{"formula": "SiO2(101) (α-cristobalite) with 4.9 Si-H per nm²", "case": "C atom (in C5H9O2; bonded to H and 2 C) of reacted acetylacetone (enol) (turned into C5H9O2 (with H from the slab, on Si)), coverage 0.61 per nm²", "xc": "HSE06 ΔSCF on r²SCAN+rVV10 geometries", "remark": "its lab check passed, but had no case like this; other products may be lower", "binding energy Eb of the carbon 1s level with respect to the vacuum level of the surface without adsorbates (calibrated to one measured line) [eV]": 289.22}
{"formula": "Be/Ge co-doped zinc-blende AlN (4.17% Be and 4.17% Ge, as fractions of cation sites)", "case": "stress-free, one quasi-random Al44Be2Ge2N48 cell", "xc": "r²SCAN+rVV10", "V per cation [Å3]": 20.64}
{"formula": "cobalt", "sg": "Fm-3m", "case": "Mn_Co-O_i pair, 108-site supercell, 1.84 Å apart, sharing 3 host neighbours, O beside 3 Co", "xc": "PBEsol on rescaled r²SCAN geometries", "remark": "not checked against measurements", "E_bind (> 0 attractive, < 0 repulsive) [eV]": -0.364}
{"formula": "an adatom of Sn on free-standing monolayer phosphorene", "xc": "DFT-HSE06", "remark": "such sites, shapes and spins missed their lab check", "N_↑ − N_↓ (q = +1) [μ_B]": 1, "d_min(Sn–P) in charge state +1 [angstrom]": 2.67, "Sn atom height h relative to the outer atomic plane of the sheet at charge +1 [angstrom]": 1.91, "QB(Sn) at q = +1 [e]": 0.63, "N_↑ − N_↓ (q = 0) [μ_B]": 0.0, "d_min(Sn–P) in charge state 0 [angstrom]": 2.59}
{"formula": "(2×1)-reconstructed Ge(100) surface with one Ge–OH and one Ge–H per dimer, all Ge–OH on the same side of the row", "case": "Cl atom (in Cl3Ti; bonded to Ti; one of 3 alike) of the adsorbed product of the step O-H* + TiCl4 → O-TiCl3* + HCl, coverage 0.78 per nm²", "xc": "PBEsol ΔSCF on r²SCAN+rVV10 geometries", "remark": "its lab check passed, but had no case like this; the product may have lower forms", "binding energy Eb of the chlorine 2p3/2 level with respect to the vacuum level of the surface without adsorbates (calibrated to one measured line) [eV]": 203.70}
{"formula": "a-Ga-Zn-O (cation ratio Ga:Zn = 5:1)", "case": "O atom (bonded to 2 Ga and 1 Zn; 2.85 Å from the defect) at an O vacancy holding two H (charge 0; as two H on metals; the missing O was bonded to 3 Ga; nearest metals Ga at 1.7 Å, Ga at 1.9 Å, Ga at 2.0 Å, Ga at 3.2 Å and Zn at 3.2 Å)", "xc": "LAK on r²SCAN geometries", "remark": "such values missed their lab check; a learned potential made the glass; includes a lasting rearrangement of the glass; the sign means little, as η is near 1", "¹⁷O quadrupole coupling C_Q (eQV_zz/h) [MHz]": -4.03}
{"formula": "titanium trialuminide", "sg": "I4/mmm", "case": "randomly located carbon interstitial defects (C_i), D022 structure, 6.2 per 100 lattice sites", "xc": "DFT-PBEsol", "D_calc [g/cc]": 3.43, "(V − V_perfect)/V_perfect at equal number of lattice sites (uncertainty ≥ 0.5 pp) [%]": 2.4}
{"formula": "amorphous InGaZnO4", "case": "O atom (bonded to 3 In and 1 Zn; to 4 In without the defect; 3.22 Å from the defect) at an O vacancy (charge +2; the missing O was bonded to 1 In and 2 Zn; nearest metals Zn at 2.0 Å, In at 2.2 Å, Zn at 2.4 Å, Ga at 2.7 Å and Ga at 2.7 Å)", "xc": "LAK on r²SCAN geometries", "remark": "such values missed their lab check; a learned potential made the glass", "¹⁷O quadrupole coupling C_Q (eQV_zz/h) [MHz]": 3.34}
{"formula": "β-Si3N4(0001) surface with 6.0 Si-H and 6.0 NH groups per nm²", "case": "etch step (*N)2(*NH)SiH + HF(g) + NH3(g) → (*N)2(*NH)SiF + H2(g) + NH3(g) (HF replacing H, with NH3 as the proton's relay), 1.50 nm² cell", "xc": "HSE06-D3(BJ)//r²SCAN+rVV10", "remark": "r2SCAN+rVV10 missed its lab check on barriers; a higher saddle may lie on the way; the saddle covers only part of the step", "activation barrier relative to the adsorbed reactants [eV]": 1.52, "ΔE‡ measured from the separated reactants [eV]": 0.41, "backward barrier from the surface-bound products [eV]": 2.21}
{"formula": "Sc- and Cl-doped o-Hf0.5Zr0.5O2 (Pca2₁), Sc on 6.25% of cation sites and Cl on 3.12% of anion sites", "case": "stress-free, one quasi-random Hf15Zr15Sc2O62Cl2 cell, uniform polarization reversal with the polar and spacer layers swapping roles", "xc": "r²SCAN+rVV10", "remark": "this method missed its lab check; real films switch at far lower fields", "intrinsic coercive field from max. dE/dP along the path, forward switching [MV/cm]": 13.0, "ideal coercive field from the steepest point of the switching energy profile, backward [MV/cm]": 4.2}
{"formula": "SiHCl3* → SiHCl2* + Cl* step on Si-terminated TaSi2(10-12) at a CH3 precoverage of 7.9 nm⁻²", "case": "1.53 nm² cell", "xc": "r²SCAN+rVV10//rev-vdW-DF2", "remark": "not checked against measurements; the surface itself rearranges; the layer rearranges into a higher form than its reference, and a lower one may exist; an adsorbed state may be short-lived; the layer has a lower arrangement that the search missed", "ΔEr (each adsorbed species calculated separately) [eV]": -0.34}
{"formula": "HBr adsorbed on bare tetragonal SrTiO3(001) with TiO2 termination", "case": "coverage 0.83 per nm², intact", "xc": "ωB97M-V//r²SCAN+rVV10", "remark": "not checked against measurements; the real surface's reconstruction is left out; at best metastable, as a reacted form is lower in r2SCAN+rVV10", "ΔE_ads (negative means binding) [eV]": -0.38}
{"formula": "ordered Ga0.5Al0.5Sb", "sg": "P-4m2", "case": "vanadium substituting for Al, an ordered alloy", "xc": "r²SCAN+rVV10", "Bader charge of the V atom in charge state 0 [e]": 1.03, "Bader charge of the V atom in charge state -1 [e]": 0.95}
{"formula": "a-In-Zn-O (cation ratio In:Zn = 1:2)", "case": "In atom (with a share of the trapped electrons; neighbours O at 2.13, 2.16, 2.16, 2.22 and 2.25 Å; nearest metal Zn at 2.88 Å; 2.53 Å from the defect) at interstitial H (charge -1; as a hydroxyl; nearest metals Zn at 2.4 Å, In at 2.5 Å, Zn at 2.6 Å, In at 2.7 Å and Zn at 2.7 Å)", "xc": "DFT-r2SCAN", "remark": "such values missed their lab check, which had only other elements; a learned potential made the glass; it may ionize in a larger cell; metals trap two of the electrons, and in HSE06 such forms are almost never as stable as charge +1; the sign means little, as η is near 1", "¹¹⁵In nuclear quadrupole coupling constant (C_Q) [MHz]": -114, "asymmetry ηQ of the quadrupole coupling tensor": 0.81}
{"formula": "the reaction Sc(acac)3* → Sc(CH3C(O)CHC(CH2)O)(acac)2* + H* on Al/Sc-terminated Al3Sc(111) precovered with 4.9 CH3 per nm²", "case": "2.03 nm² cell, acac: acetylacetonate", "xc": "RPBE//rev-vdW-DF2", "remark": "any barrier to entering the layer is left out", "transition-state energy referenced to the vapour-phase reactant [eV]": 4.02}
{"formula": "gallium arsenide", "case": "nearest-neighbor O_As–B_Ga pair, charge 0, spin 1/2, about C3v symmetry, nucleus: O with 3 Ga at 1.99 Å, part of the defect, 3.58 Å from the atom with the most spin", "xc": "DFT-HSE06", "remark": "this charge is never the stable one", "¹⁷O isotropic hyperfine coupling constant [MHz]": -36.1, "A_dip(¹⁷O) (A∥ = A_iso + 2A_dip) [MHz]": -1.22, "¹⁷O CQ [MHz]": 7.66, "asymmetry of the EFG tensor": 0.00, "site spin magnetisation (Voronoi-cell integration) [electrons]": 0.028, "l = 0 projected spin population in the atom's PAW sphere [electrons]": 0.004}
{"formula": "AlOs", "sg": "Pm-3m", "case": "Na solute, rich limits set by the pure elements or spontaneous vacancies, ignoring other compounds", "xc": "RPBE on r²SCAN geometries", "remark": "the same calculation in r2SCAN missed its lab check; this route is in doubt", "Os-rich equilibrium activation enthalpy of diffusion via V_Os, with its most stable site as the zero of energy [eV]": 3.68, "activation energy for Al-vacancy-mediated diffusion at equilibrium under Os-rich conditions, referenced to the most stable site [eV]": 6.36, "activation energy for Os-vacancy-mediated diffusion at equilibrium under Al-rich conditions, referenced to the most stable site [eV]": 2.95, "Al-rich equilibrium activation enthalpy of diffusion via V_Al, with its most stable site as the zero of energy [eV]": 8.53}
{"formula": "amorphous Al2O3 on amorphous SiO2", "case": "Si atom (bonded to 4 O at 1.59 to 1.64 Å; bonded to the added O; 1.8 Å into the amorphous SiO2 from the interface) at interstitial O (charge 0; 0.4 Å into the amorphous SiO2 from the interface) in a stack", "xc": "PBEsol ΔSCF on HSE06 geometries", "remark": "atoms' shifts narrowly missed their lab check; one small model of the interface; includes a wider rearrangement of the stack; atoms move off their sites; a lower structure may be missing; the frozen core made Si's shifts 12% too large in test molecules", "Si 2p core-level shift relative to the same atom in the defect-free structure [eV]": 0.30, "initial-state contribution to the Si 2p core-level shift relative to the same atom without the defect [eV]": 0.32, "final-state component of the Si 2p CLS vs. the same atom in the defect-free cell [eV]": -0.02}
{"formula": "non-crystalline Zn2SiO4", "case": "reaction Si-O + NH3 → Si-NH2 + H-O of one molecule with one Si-O bond, at one 1.61 Å bond picked as typical, with the attacked Si bonded to 4 O, and the leaving O to 1 Si and 2 Zn at angles of 108° and 143° to the bond", "xc": "PBE0-D3(BJ) on r²SCAN+rVV10 geometries", "remark": "barely checked against measurements; a learned potential made the glass; other bonds change too; probably about 0.2 eV too low, to judge by coupled cluster on molecules; the search is unsure in glasses with a metal; the attacked bond doesn't fully break", "transition state energy ETS (referenced to the free gas and pristine glass) [eV]": 1.91}
{"formula": "tungsten carbide", "sg": "P-6m2", "case": "vacancy-assisted Sb migration, on W's site, paired with a vacancy of W", "xc": "DFT-r2SCAN", "Bader charge on Sb in the most stable configuration [e]": 1.16, "local magnetic moment on Sb in the most stable configuration [μ_B]": 0, "ground-state relaxation volume [Å3]": 3.7, "minimum Sb-C distance in the ground state [angstrom]": 2.37, "minimum Sb-W distance in the ground state [angstrom]": 2.93}
{"formula": "gaseous GeH3(OH)", "case": "name: hydroxygermane", "xc": "binary-encounter-Bethe (BEB) theory on G0W0 levels//ωB97X-D3(BJ)", "remark": "not checked against measurements", "12 eV total electron ionisation (EI) cross-section [Å²]": 0.0490, "15 eV total electron ionisation (EI) cross-section [Å²]": 0.730, "20 eV total electron ionisation (EI) cross-section [Å²]": 2.20, "30 eV total electron ionisation (EI) cross-section [Å²]": 4.37, "50 eV total electron ionisation (EI) cross-section [Å²]": 6.08, "70 eV total electron ionisation (EI) cross-section [Å²]": 6.44}
{"formula": "In on Si's site with added H near the interface of pseudomorphic Si0.75Ge0.25 on Si(001)", "case": "3.4 Å into the Si from interface 1", "xc": "HISS", "remark": "one site in one model; shallow levels aren't counted", "charge state with the lowest formation energy at every Fermi level in the Si0.75Ge0.25 gap [e]": 0.00}
{"formula": "oxidation of the Ge-Ge bond of cluster-model germanium, Ge(GeH3)3-GeH3, by H2O2 with added HCl in water", "case": "3 further explicit waters, etchant at 1 mol/L, its parts already together, one-step oxidation", "xc": "ωB97M-V/SMD//B3LYP-D4", "remark": "this method missed its lab check; the change with temperature is unreliable; probably too high, as this functional overestimates saddles with a long O-O bond; ωB97M-V's barriers for Ge and SiGe are far above those from measured etch rates", "largest free energy barrier at 80 °C measured from the reactants or any preceding minimum [kJ/mol]": 155.5, "common logarithm of the transition-state theory (TST) rate per bond per second with 1 molar pre-associated etchant at 80 °C": -10.1}
{"formula": "zinc-blende Si0.5Ge0.5", "case": "nearest-neighbor V_Ge–B_Ge pair, an ordered alloy, net spin 1 μB at charge 0 and 0 μB at charge -1", "xc": "DFT-HSE06", "remark": "the same atoms are lower as another defect; the spin is unsure; a lower electronic state was found; other motions may carry the capture; from an extrapolated curve; such barriers missed their lab check, and real ones can be far lower", "Marcus barrier for electron capture in charge state 0 [eV]": 0.11}
{"formula": "pristine Ni(111)", "case": "ordered monolayer of the phosphonic acid C10H6F17O3P (R-PO(OH)2 → RPO3H* + ½ H2, R = 1H,1H,2H,2H-perfluorodecyl), 2.4 molecules per nm², 1 per cell", "xc": "r²SCAN+rVV10 on rev-vdW-DF2 geometries", "remark": "not checked against measurements", "reaction energy per molecule relative to the uncoated surface and gas-phase molecules (negative = favorable) [eV]": -2.57, "work function of the bare surface [eV]": 5.02}
{"formula": "W substituting for Ni at the Σ3 (111)[1-10] symmetric tilt grain boundary in CsCl-type NiAl", "case": "1.76 solute atoms per nm²", "xc": "r²SCAN + Landauer transport", "remark": "this method missed its lab check on pure metals' clean boundaries; may not be converged", "change in specific resistance relative to the clean grain boundary [fΩ m²]": 0.383, "specific resistance [fΩ m²]": 1.08, "average probability of electron reflection [%]": 53.9, "ballistic Landauer conductance per unit area [×10¹⁵ S/m²]": 0.4978}
{"formula": "dissociation of adsorbed AlCl3 into adsorbed AlCl2 and Cl on the F-covered, Al-terminated RuAl(100) surface (13.0 F nm⁻²)", "case": "1.07 nm² cell", "xc": "harmonic transition-state theory on rev-vdW-DF2", "remark": "this method missed its lab check on clean surfaces' barriers; the barrier may be too high, as the path starts above the reactants' lowest state; the saddle has no imaginary mode on a rigid slab; the surface itself rearranges; the layer rearranges into a higher form than its reference, and a lower one may exist; any barrier to entering the layer is left out; may be too fast, as any rise to the separated fragments isn't counted", "log10 of the unblocked reaction probability per gas-surface encounter at 300 °C (no blocking by the layer)": 0.0}
{"formula": "gas-phase ligand exchange via proton transfer RhF6 + CH3CH(CH3)OH → Rh(CH3CH(CH3)O)F5 + HF", "xc": "r²SCAN-D4//ωB97X-D3(BJ)", "remark": "the same calculation in ωB97M-V missed its lab check on activation energies; spin-contaminated; part of the path wasn't followed, so the barrier may be higher", "enthalpic barrier at 298 K from infinitely separated reactants along the doublet reaction path [kJ/mol]": 95.7}
{"formula": "amorphous InGaZnO_x (In/Ga/Zn molar ratio 2/1/3)", "case": "O atom (neighbours Ga at 1.95 Å (which has 5 O), Zn at 2.11 Å (3 O), In at 2.34 Å (5 O), In at 2.36 Å (6 O), In at 2.46 Å (5 O); 2.1 Å from the defect) at an O vacancy (charge 0; the missing O was bonded to 2 In and 1 Zn; nearest metals Zn at 1.3 Å, In at 2.1 Å, In at 2.2 Å, Ga at 2.9 Å and Ga at 3.0 Å), 1 eV broadening, energy scale calibrated to ZnO's measured peak", "xc": "r²SCAN with half a core hole", "remark": "not checked against measurements; a learned potential made the glass", "O K-edge XAS peak cross-section (1st of 4 peaks) [Mb]": 0.99, "σ_abs at O K-edge peak 2 of 4 [Mb]": 0.92, "σ_abs at the 3rd of 4 O K-edge peaks [Mb]": 0.90, "absolute height of the 4th of 4 oxygen K-edge XAS peaks [Mb]": 0.55}
{"formula": "gaseous SiCl3(hmds)", "case": "name: (bis(trimethylsilyl)amino)trichlorosilane", "xc": "G0W0@ωB97X-D3(BJ)//ωB97X-D3(BJ)", "remark": "not checked against measurements", "IE of occupied level 17, numbered from the top with degenerate levels merged [eV]": 22.1, "IE of occupied level 18, numbered from the top with degenerate levels merged [eV]": 23.1, "IE of occupied level 19, numbered from the top with degenerate levels merged [eV]": 25.1, "IE of occupied level 20, numbered from the top with degenerate levels merged [eV]": 25.4, "IE of occupied level 21, numbered from the top with degenerate levels merged [eV]": 26.6}
{"formula": "amorphous In-Ga oxide (In:Ga = 3:1)", "case": "O atom (neighbours Ga at 1.89 Å (which has 4 O), Ga at 1.93 Å (4 O), In at 2.30 Å (6 O), In at 2.32 Å (5 O)), defect-free, quenched sample 6, 1 eV broadening, energy scale calibrated to ZnO's measured peak", "xc": "LAK with a full core hole on r²SCAN geometries", "remark": "not checked against measurements; a learned potential made the glass", "O K-edge XAS peak cross-section (1st of 2 peaks) [Mb]": 1.30, "σ_abs at O K-edge peak 2 of 2 [Mb]": 0.28}
{"formula": "monoclinic HfO2(010) between TiN(001) electrodes with 7.5 more O per nm²", "case": "Hf atom (bonded to 7 O at 2.05 to 2.40 Å and 1 F at 2.69 Å; bonded to the added F; 3.2 Å into the monoclinic HfO2(010) from the electrode's outer plane) at interstitial F (0.6 Å outside the electrode's outer plane) in a stack", "xc": "LAK ΔSCF on r²SCAN geometries", "remark": "atoms' shifts narrowly missed their lab check; one small model of the interface; includes a wider rearrangement of the stack; atoms move off their sites; the oxide's binding energies are probably too high", "Hf 4f binding-energy shift from gaseous HfF4 (Fermi-level reference for the solid, vacuum-level reference for the gas) [eV]": -8.66}